With RPBE + defect scattering theory, we obtain for Si on Co's site in CoSi2 (Fm-3m) (remark: not checked against measurements) a Δρ_0/c in the dilute limit of 7.46 μΩ cm per at.%.